Computed values

Q: What does r2SCAN give for the V_{Ag}× defect in Ag1 Al1 Se4 Zn2 in I-42m (Ag-rich)?
A: The formation enthalpy is 1.0 eV.

Q: What does r2SCAN give for the V_{Y}× defect in Ge3 Ir2 Y3 in Cmcm (site 8f at 0 0.41 0.11, Y-rich)?
A: The formation enthalpy is 4.0 eV.

Task: estimate the r2SCAN result for a neutral Zn vacancy in Ca4ZnO5 in I4 (Zn-rich).
Answer: formation enthalpy 5.0 eV

Task: estimate the r2SCAN result for the V_{Nd}× defect in B2 C1 Nd1 Rh2 in I4/mmm (Nd-rich).
Answer: formation enthalpy 6.0 eV

Task: estimate the r2SCAN result for a neutral O vacancy in Sr2LaTa3O11 in Immm (site 4j at 0.5 0 0.12, O-rich).
Answer: formation enthalpy 6.4 eV

Task: estimate the r2SCAN result for the V_{N}× defect in TiN (titanium nitride) (N-rich).
Answer: formation enthalpy 3.0 eV

Task: estimate the r2SCAN result for the V_{Cu}× defect in Cu1 Hf4 P1 in P4/mcc (Cu-rich).
Answer: formation enthalpy 1.4 eV

Q: What does r2SCAN give for the V_{Ga}× defect in Ga3 Pd1 Sr1 in Cmcm (site 4c at 0 0.66 0.25, Ga-rich)?
A: The formation enthalpy is 1.5 eV.

Q: What does r2SCAN+U give for the V_{O}× defect in Mo1 O3 Y1 in Pnma (site 8d at 0.19 0.57 0.68, O-rich)?
A: The formation enthalpy is 5.7 eV.

Task: estimate the r2SCAN result for the V_{O}× defect in α-cristobalite silica (O-rich).
Answer: formation enthalpy 5.5 eV

Task: estimate the r2SCAN+rVV10 result for a neutral Bi vacancy in InBi in P4/nmm (Bi-rich).
Answer: formation enthalpy 1.1 eV

Q: What does r2SCAN give for a neutral O vacancy in LiTa3O8 in C2/c (site 8f at 0.15 0.05 0.06, O-rich)?
A: The formation enthalpy is 6.1 eV.

Q: What does r2SCAN give for the V_{Zn}× defect in Al1 Pt2 Sr1 Zn1 in I-4m2 (Zn-rich)?
A: The formation enthalpy is 1.6 eV.

Task: estimate the r2SCAN result for a neutral Ca vacancy in CaGa2S4 in Cccm (Ca-rich).
Answer: formation enthalpy 7.5 eV

Q: What does r2SCAN+rVV10 give for a neutral Mo vacancy in 3R-MoSeS in R3m (Mo-rich)?
A: The formation enthalpy is 6.6 eV.

Task: estimate the r2SCAN result for the v_{C}× defect in C7 V8 in P4_332 (site 12d at 0.12 0.37 0.88, C-rich).
Answer: formation enthalpy 1.1 eV

Task: estimate the r2SCAN result for the V_{Ca}× defect in kilchoanite (tricalcium disilicate) (site 8c at 0.17 0.5 0.52, Ca-rich).
Answer: formation enthalpy 10.5 eV

Q: What does r2SCAN give for the V_{Sn}× defect in Cu1 La3 S7 Sn1 in P6_3 (Sn-rich)?
A: The formation enthalpy is 3.9 eV.

Task: estimate the r2SCAN result for a neutral Ta vacancy in YTa7O19 in P-6c2 (site 12l at 0.03 0.33 0.16, Ta-rich).
Answer: formation enthalpy 15.0 eV

Task: estimate the r2SCAN result for the V_{Hf}× defect in Cr3 Cu2 Hf1 S8 in Pmna (Hf-rich).
Answer: formation enthalpy 7.6 eV

Task: estimate the r2SCAN result for a neutral O vacancy in Ca2GeO4 in Pnma (site 4c at 0.41 0.25 0.26, O-rich).
Answer: formation enthalpy 4.4 eV

Q: What does r2SCAN give for the V_{Co}× defect in Co2B (dicobalt boride) in I4/mcm (Co-rich)?
A: The formation enthalpy is 1.8 eV.

Q: What does r2SCAN give for the V_{Co}× defect in C1 Co3 Ga1 in Pm-3m (Co-rich)?
A: The formation enthalpy is 1.0 eV.

Q: What does r2SCAN give for a neutral Co vacancy in LaCoC2 in Cc (Co-rich)?
A: The formation enthalpy is 1.0 eV.